Calculations on Li₂PdH₄ (I4/mmm, tetragonal) with HSE06 yield a calculated band gap E_g of 2.18 eV.
Calculations on PbHgSeTe (R3m, rhombohedral) with PBEsol yield a density of 9.218 g cm⁻³, an average nearest-neighbor distance ⟨d_NN⟩ of 2.963 Å, a unit-cell edge length a of 4.306 Å, a lattice constant c of 20.68 Å and an average distance from the Hg site to its 6 nearest neighbors of 2.957 Å.